Calculated properties

With r²SCAN+rVV10, we obtain for polar orthorhombic (Pca21) HfO2 ((111) film at +3% biaxial strain, single domain, axis 1 the long one and 3 along the polarization as counted from fluorite) (remark: not checked against measurements) a piezoelectric modulus e33 of -1.79 C m⁻², a piezoelectric modulus e31 of -3.56 C m⁻², a piezoelectric modulus e32 of -2.05 C m⁻², a piezoelectric modulus e15 of -0.62 C m⁻² and a piezoelectric modulus e24 of 0.63 C m⁻².
With r²SCAN+rVV10, we obtain for one CH4 molecule in P-doped amorphous SiO2 (PSG) with eight Si atoms for every P atom (simulation cell Si32P4O74) (at the top of the barrier in one periodic cell's bottleneck, closest contact 2.08 Å between H of the gas and O of the glass, opening centred 2.08 Å from the nearest atom of the undisturbed structure) (remark: the glass is a bond-switching model) a 7th highest harmonic normal-mode frequency of the gas species with the glass network fixed of 1350 cm-1, a 8th highest harmonic normal-mode frequency of the gas species with the glass network fixed of 1340 cm-1, a 9th highest harmonic normal-mode frequency of the gas species with the glass network fixed of 1340 cm-1, a 10th highest harmonic normal-mode frequency of the gas species with the glass network fixed of 510 cm-1, a 11th highest harmonic normal-mode frequency of the gas species with the glass network fixed of 430 cm-1 and a 12th highest harmonic normal-mode frequency of the gas species with the glass network fixed of 340 cm-1.
With r²SCAN with HSE06 band edges, we obtain for interstitial P in zinc-blende ZnSe [F-43m] (remark: a lower state may be missing; a charge may not be stable; an unsure finite-size correction; the host's gap may be too narrow) a (3+/2+) level relative to the valence band maximum of 0.12 eV and a (3+/2+) level's depth below the conduction band minimum of 2.30 eV.
Calculations on the reaction Hf(OtBu)4 → C16H35HfO4* + H* (by C-H scission; Hf(OtBu)4 = tetrakis(tert-butoxo)hafnium) on bare W(110) (1.48 nm² cell) with r²SCAN+rVV10 yield a C–H separation at the saddle point for the bond that breaks of 1.47 Å, a lower bound on the imaginary frequency of the transition state of 1180 cm-1 and a ZPE(TS) − ZPE(separated reactants) of -0.22 eV.
Calculations on the gas-phase reaction WOF4(PH3) → WOF4 + PH3 with ωB97M(2)//PBE0-D3(BJ) (remark: this method missed its lab check) yield a bond dissociation energy at 298 K (as an enthalpy) of 47.3 kJ/mol.
Calculations on O at an interstitial site in amorphous In-Ga-Zn oxide (In:Ga:Zn = 5:1:6 at. ratio) (at a site where it rests at charge 0 as a peroxide ion, with O bonded to Zn at 2.15 Å, In at 2.26 Å, Zn at 2.45 Å, and O bonded to Zn at 2.01 Å, In at 2.23 Å, Ga at 2.32 Å) with r2SCAN (remark: a learned potential made the glass; not checked against measurements, and a related check on crystals missed; one site in one model) yield a (0/2−) level relative to the valence band maximum of 0.72 eV.
Calculations on interstitial O in a-InGaZnO4 at a reduced density of 4.75 g/cm³ (site whose relaxed q = 0 state is a peroxy group, bonds in Å: first O to Zn 1.92 and In 2.20, second O to In 2.14 and 2.31) with HISS (remark: a learned potential made the glass; not checked against measurements, and a related check on crystals missed; a single hole may be bound too weakly; one site in one model; includes a lasting rearrangement of the glass) yield a (0/−) level's depth below the conduction band minimum of 0.53 eV, a (−/2−) level's depth below the conduction band minimum of 1.52 eV, a (0/−) level relative to the valence band maximum of 3.11 eV and a (−/2−) level relative to the valence band maximum of 2.12 eV.
With HSE06, we obtain for Ge on Si's site next to P on Si's site in alpha-quartz SiO2 [P3221] (charge 0, spin 1/2, about C1 symmetry, nucleus: P with 4 O at 1.49 to 1.55 Å, part of the defect, 3.17 Å from the atom with the most spin) (remark: this charge is never the stable one) a net unpaired spin inside the atomic Voronoi polyhedron of 0.008 electrons, a PAW-sphere p spin population of the atom of 0.003 electrons and a d-projected spin magnetization within the atom's PAW sphere of 0.004 electrons.
With rev-vdW-DF2, we obtain for the band of the O-H stretch of hydrogen-bonded OH2 bonded to Ga (the highest in wavenumber of 5 such; one mode per cell) on GaN(0001) surface with 75% of the surface Ga sites terminated by OH and 25% by H2O (1.0 nm² surface cell) (remark: the slab has an unscreened polarization field) a mean internuclear distance r of the bonds taking part in the stretch of 1.005 Å.
With RPBE + harmonic transition-state theory on rescaled rev-vdW-DF2 geometries and vibrations, we obtain for inward diffusion of P at the Ir(111) surface (1.7 P atoms/nm², from its most stable site on the surface to that 2.15 to 4.3 Å deep) (remark: not checked against measurements; the saddle leads to a state with a displaced host atom) a log₁₀ rate constant (s⁻¹) at 200 °C of -39.4, a log₁₀ rate constant (s⁻¹) at 300 °C of -30.3 and a log₁₀ rate constant (s⁻¹) at 400 °C of -23.9.
With ωB97X-D3(BJ) (ωB97X-V for some structures), we obtain for the gas-phase reaction MoOCl4 + Si(NH2)(OSiH3)3 → Mo(OSi(OSiH3)3)(NH2)Cl4 (second reactant: a molecular model of an amino group on oxide; surface modeled: silicon oxynitride) an activation entropy ΔS‡ at 298 K and 1 bar for the singlet pathway from isolated reactants of -222.8 J/(mol K) and a ΔE_ZPE (singlet TS minus separated reactants) of 6.5 kJ/mol.
With r²SCAN+rVV10, we obtain for a shorted capacitor of wurtzite AlN (0001) between Ag(111) electrodes (8 cation planes thick, fcc Ag strained to fit the film, abrupt single-domain model) (remark: not checked against measurements) a lower principal epitaxial strain of the electrode on the film (tensile positive) of -5.3 % and a maximum in-plane principal strain applied to the electrode to match the film (positive for tension) of -5.3 %.
With r²SCAN+rVV10, we obtain for a surface N atom (bonded to H and Si, and to Hf of the adsorbate; 0.1 Å above the adsorbate-free surface's top heavy atom; one of 2 alike) beside the adsorbed product of the step N-H* + N-Hf(NMe2)3* → (N)2Hf(NMe2)2* + HNMe2 (earlier: Hf(NMe2)4 binds at N-H and loses NMe2 as HNMe2) on β-Si3N4(0001) with 6.0 NH2 and 6.0 NH per nm² (coverage 0.67 per nm²) (remark: the product may have lower forms) a length of the N–H bond of 1.01 Å, a length of the N–Si bond of 1.71 Å and a N–Hf bond length to the adsorbate of 2.10 Å.
Calculations on amorphous indium zinc oxide (In:Zn = 1:3 in atomic ratio) with interstitial fluorine (fluoride site in the -1 state, F bound to 3 Zn (2.04, 2.09, 2.26 Å), EF at the CB edge, vs. ½F2) with HSE06 (remark: a learned potential made the glass; not checked against measurements; one site in one model) yield a formation energy at charge -1 of -3.01 eV.
Calculations on the transition state for HCl + Si(OCH3)(OSiH3)3 → CH3OH + SiCl(OSiH3)3 in the gas phase (singlet path; second reactant: a molecular model of a methoxy group; surface modeled: silica) with ωB97X-D3(BJ) yield an incipient Si–Cl bond distance of 2.35 Å and a MBO(Si···Cl) for the bond being formed of 0.71.
With r2SCAN, we obtain for the 12 non-hydroxyl O atoms (those within 4 Å of the defect) at interstitial H (charge +1; as a hydroxyl; nearest metals In at 2.5 Å, Ga at 2.6 Å, In at 2.7 Å, In at 2.7 Å and In at 2.8 Å) in amorphous InGaZnO_x (In/Ga/Zn molar ratio 3/1/1) (remark: not checked against measurements; a learned potential made the glass; without the cell's charged background, about 0.2 eV higher per unit of positive charge) a mean initial-state O 1s core-level shift (CLS) in binding energy vs. the same atoms without the defect of 0.14 eV.
With DLPNO-CCSD(T)/CBS//B3LYP-D4 plus ωB97M-V/SMD solvation, we obtain for the reaction SiF3(CH3) + NH2OH → CH4 + SiF3(ONH2) in aqueous solution (1 M undissociated species in pure water, implicit solvent only) (remark: checked against only a few measurements) a ΔG of reaction (25 °C) of -68.0 kJ/mol.
With r²SCAN+rVV10, we obtain for the reaction CoCp(CO)2 → Co(C5H5)(CO)* + CO* (CoCp(CO)2 = dicarbonyl(cyclopentadienyl)cobalt) at a full inhibitor layer of butanethiol (bound by BuSH → C4H9S* + ½ H2; 5.7 per nm²) on clean ruthenium (0001) surface (surface cell area 1.57 nm²) (remark: not checked against measurements; a spectator ligand has slipped on or left its metal; the inhibitors move aside, over an unknown barrier; the top may be a constrained point on the way into the layer) an apparent activation energy relative to the separated reactants of 2.10 eV and an activation energy Ea referenced to the adsorbed state of 2.49 eV.
Calculations on the point defect Br(N) in wurtzite aluminum nitride (defects of charge +2, no scattering by free electrons or holes, mean over crystal directions) with PBEsol (partly with r²SCAN force constants) + T-matrix and Boltzmann transport (remark: the same calculation in r2SCAN missed its lab check on dopants that give free carriers; the defect's scattering is probably a little low) yield a lattice thermal conductivity κL (300 K, 1e17 defects/cm³) of 311 W/mK, a phonon thermal conductivity at 300 K and a defect density of 1 × 10¹⁸ cm⁻³ of 299 W/mK, a phonon thermal conductivity at 300 K and a defect density of 1 × 10¹⁹ cm⁻³ of 236 W/mK, a lattice contribution to the thermal conductivity at 300 K with 1 × 10²⁰ defects per cm³ of 112 W/mK and a κ_lat(300 K) at a defect concentration of 1×10²¹ cm⁻³ of 36.7 W/mK.
With ωB97M-V//ωB97X-D3(BJ), we obtain for gaseous Ni(CO)3(OH2) (name: aquatricarbonylnickel) (remark: not checked against measurements) a vertical electron affinity EA_v of 0.10 eV, an AEA to a weakly bound anionic complex of fragments of 1.08 eV and a VDE of the anionic complex of weakly interacting fragments of 1.40 eV.
With PBE0-D3(BJ)//ωB97X-D3(BJ), we obtain for the gas-phase dissociation CH2FCH2 → C2H3F + H (parent molecule: 2-fluoroethyl radical) (remark: not checked against measurements) a bond strength (BDE, 0 K) of 1.46 eV.
Calculations on the OH/Rh(211) adsorption system with r²SCAN+rVV10//rev-vdW-DF2 (remark: the same calculation in rev-vdW-DF2 missed its lab check; the slab's lower magnetic state isn't used) yield an E_form using H2O gas and H2 gas as references of -0.70 eV.
Calculations on the point defect Mg(C) in carbon [No. 227] (charge 0, spin 1, about C3v symmetry, nucleus: C with 3 C at 1.48 to 1.49 Å and 1 Mg at 1.86 Å, with the most spin, mean of 3 alike) with DD-PBE0 on HSE06 geometries yield an isotropic ¹³C hyperfine coupling constant of 27.1 MHz, a dipolar part of the ¹³C hyperfine interaction, (A∥ − A_iso)/2 of 25.2 MHz and a net unpaired spin inside the atomic Voronoi polyhedron of 0.404 electrons.
With transition-state theory on rev-vdW-DF2//r²SCAN+rVV10, we obtain for the reaction O-H* + Hf(OiPr)4 → O-Hf(OiPr)3* + iPrOH (Hf(OiPr)4 = tetraisopropoxohafnium) on amorphous Ta2O5 with 4.7 OH/nm² (supercell area 1.27 nm², p_gas = 10 Pa) (remark: this method missed its lab check on sticking probabilities; an upper limit; no saddle was found; one patch of a glass that a learned potential made; the adsorbed molecule has a nearly broken bond; the path is probably at a poor site; the slab has a lower form) a log10 of net reaction events per site per second at 150 °C, disregarding competing reactions of 4.1, a log10 of net reaction events per site per second at 250 °C, disregarding competing reactions of 4.1, a log10 of net reaction events per site per second at 350 °C, disregarding competing reactions of 4.0 and a log10 of net reaction events per site per second at 450 °C, disregarding competing reactions of 4.0.
Calculations on the B20 CoSi(001) / 2.6 O atoms per nm² / B20 CoSi(001) junction (listed from the bottom up, close-packed rows parallel) with r2SCAN (remark: this method missed its lab check; an idealized interface; the parted faces rebuild) yield a smallest work of separation among the possible fracture planes of 2.86 J m⁻².
With rev-vdW-DF2, we obtain for an adlayer of Cp on Si-terminated hexagonal MoSi2(10-11) (supercell area of 1.78 nm²) (remark: the surface itself rearranges) a work function for an areal density of 3.9 adsorbates per nm² of 3.90 eV, a mean atoms-in-molecules (Bader) net charge per adsorbate at 3.9 per square nanometre of -0.91 e, a work function for an areal density of 4.5 adsorbates per nm² of 4.12 eV, a mean atoms-in-molecules (Bader) net charge per adsorbate at 4.5 per square nanometre of -1.11 e, a work function for an areal density of 5.6 adsorbates per nm² of 4.16 eV and a mean atoms-in-molecules (Bader) net charge per adsorbate at 5.6 per square nanometre of -0.99 e.
With r²SCAN+rVV10//rev-vdW-DF2, we obtain for cyclo-CCCHCHCH adsorbed on the Ni/Si-terminated NiSi(111) surface (remark: the same calculation in rev-vdW-DF2 missed its lab check) an E_form using CH4 gas and H2 gas as references of 5.95 eV.
Calculations on an In atom (bonded to 6 O; to 5 O without the defect; 2.55 Å from the defect) at interstitial H (charge -1; as a hydroxyl; nearest metals Zn at 2.3 Å, Zn at 2.4 Å, In at 2.5 Å, Zn at 2.8 Å and Zn at 3.1 Å) in amorphous InGaZnO_x (In/Ga/Zn molar ratio 1/1/2) with HSE06 on r²SCAN geometries (remark: such values missed their lab check, which had only other elements; a learned potential made the glass; metals trap two of the electrons, and in HSE06 such forms are almost never as stable as charge +1) yield a ¹¹⁵In C_Q of -133 MHz.
With HSE06 on r²SCAN+rVV10 geometries, we obtain for a free-standing (001) film of 8 cation layers cut from polar orthorhombic (Pca21) ZrO2 (polar axis c, with 2 H2O taken up on each face and 1 × (H⁺ taken off on the positive face and H⁺ added on the negative face) per 27 Å² cell) (remark: not checked against measurements) a specific surface energy (mean of both faces, relative to the crystal and free H2O at 0 K) of -0.10 J m⁻², a formation energy relative to monoclinic P21/c bulk and gas-phase H2O at 0 K of 41.5 meV per cation and a parent bulk phase energy with the monoclinic (P21/c) bulk set to zero of 62.7 meV per cation.
Calculations on Ge–O bond cleavage in GeCl3-OGeH3 (a cluster model of GeO2) by H3PO4 in aqueous solution (3 additional explicit H₂O, etchant at 1 mol L⁻¹, associative reaction path) with r²SCAN-D4/SMD//B3LYP-D4 (remark: this method missed its lab check; the change with temperature is unreliable) yield a log10 of the Eyring rate constant per bond (s⁻¹) at 80 °C and 1 M etchant of 2.9 and a log10 of the Eyring rate constant per bond (s⁻¹) at 160 °C and 1 M etchant of 2.7.
Calculations on the point defect Na(B) in cubic boron arsenide [No. 216] with r²SCAN with HSE06 band edges (remark: not converged with the cell's size; may be too deep; such peaks were too low in GaN) yield a free-to-bound emission peak (radiative electron capture, initial q = +1) of 1.19 eV.
Calculations on a nearest-neighbor H(i)–N(O) pair in beta-gallium oxide (charge 0, at a 3-fold site of O, Cs symmetry, atom: the defect's H, with 1 N as neighbours) with r2SCAN yield a H···O distance to the nearest acceptor that the N–H bond points toward of 1.69 Å, a R(N···O) to the nearest acceptor faced by the N–H group of 2.71 Å and a N-H···O angle to the nearest acceptor that the N-H bond points toward of 179 °.